Crystal & Symmetry & Theory & Result \\
\hline
CdBe2F6 & C2/c & hybrid DFT (HSE06) & calculated band gap 7.3 eV \\
Ca6Cu3N5 & P42mc, No. 105 & r²SCAN shifted to the HSE06 gap & calculated absorption edge offset above Eg 0.34 eV; threshold energy for direct absorption of 10 per micrometer 2.52 eV; direct absorption coefficient at 589 nm 0.29 per μm; limiting efficiency of a 0.5-micrometre-thick solar cell based on the direct absorption spectrum 15.8 % \\
MgCd2Cl6 & C2/m, No. 12 & r²SCAN+rVV10 & effective mass of holes at 15° to the a-axis 1.4 m_e; mh* (15° from c*) 2.9 m_e; m*h,b 3.1 m_e \\
P2O3F4 & Pcca & r²SCAN+rVV10 & 3p orbital population per P atom (occupied states) 1.1; VBM-referenced center of mass of the occupied P 3p partial DOS -5.56 eV; 2p orbital population per O atom (occupied states) 5.0; VBM-referenced center of mass of the occupied O 2p partial DOS -2.28 eV; 2p orbital population per F atom (occupied states) 5.5; VBM-referenced center of mass of the occupied F 2p partial DOS -4.92 eV \\